{"formula": "amorphous InGaZnO4 (cooled at 270 K/ps)", "case": "Ga atom (bonded to 4 O at 1.78 to 1.87 Å), defect-free, quenched sample 7", "xc": "LAK on r2SCAN geometries", "remark": "such values missed their lab check; a learned potential made the glass", "quadrupole coupling C_Q of ⁷¹Ga [MHz]": 17.1}